First-principles data

According to r²SCAN, a vacancy of O next to interstitial H in α-Al2O3 [R-3c] (charge -1, C1 symmetry) has a smallest bond length r(H–Al) at the defect centre of 1.531 angstrom and a net spin magnetic moment of 0 Bohr magnetons.